{"compound": "O vacancy close to the Ge(001)/GeO₂ interface", "system": "5.1 Å into the amorphous GeO2 from interface 2, total charge 0, reaction: Ge-Ge + a free H atom → Ge• + H-Ge, or a bridge of H", "method": "HISS", "remark": "one path at one site in one model; the start is hardly a minimum; not checked against measurements", "ΔE‡ (forward) [eV]": 0.03, "reaction energy, ΔE [eV]": -2.37}